Calculations on tetragonal AuCu2 (#139) with WC yield a DOS near EF (about ±0.2 eV) of 0.302 states/eV per atom and an average electron speed at the Fermi level of 10.28 10⁵ m/s.
With LDA, we obtain for monoclinic PtPdGe2 (#11) (-3% axial strain in the [010] direction) a DOS near EF (about ±0.2 eV) of 0.257 states/eV per atom.